Formula  Space group  Theory  Density of states within about 0.2 eV of the Fermi level [states/eV per atom]  Mean Fermi velocity [10⁵ m/s]
hcp Pd  P63/mmc  PBEsol+SOC  2.350  2.278